First-principles data

AuCo2Mn [Pmm2], (110) surface plane, 4.3 Å thick film by PBE -> calculated bandgap energy 0.00 eV
GeSeSnTe [R3m] by LDA (remark: doubtful: the gap is so narrow that the bands may be inverted) -> directional harmonic mean hole mass ⟨1/mh*⟩⁻¹ 0.179 m0
R8 elemental silicon [R-3], neutral vacancy (site 1 of 2), supercell size: 32 atoms, reference: pure elements by CHGNet 0.3.0 (machine-learned potential) -> energy of formation 0.88 eV
wurtzite MgO [P63mc], (10-10) surface, 11.4 Å film by MS2 -> valence band maximum below the vacuum level 5.47 eV [experiment: MgO (Fm-3m): ionisation energy 6.7 eV (MIES)]
SnSiO4 [Immm] by r2SCAN+rVV10 -> directional harmonic mean hole mass ⟨1/mh*⟩⁻¹ 1.456 m0
CuLi2S2 [Pmm2], neutral native S interstitial, 30-atom simulation cell by PW91 -> electronic DOS in a window of about ±0.4 eV centered on the Fermi energy 0.499 states/eV per atom
CdHgSeTe [R3m], neutral Hg vacancy, supercell size: 28 atoms, reference: pure elements by LDA (remark: doubtful: it includes the strain energy of another functional's geometry) -> energy of formation 2.91 eV
ordered Sn0.5Ge0.5Sb [I-42d], Bi substituting for Sn, doped with 25% bismuth by PBEsol -> cell length a 8.219 angstrom, unit-cell edge length c 6.126 angstrom, average distance from the dopant site to its 6 nearest neighbors 3.124 angstrom, relative variation of the volume per atom 1.337 %